L12 HfPt₃
functional: GGA-PBEsol
incompressibility: 262 GPa

BeHgSe₄Zn₂ (#160)
functional: PET-OMAD-S (machine-learned potential)
frequency of the lowest Γ-point optical mode (negative values denote imaginary frequencies): 17.39 cm-1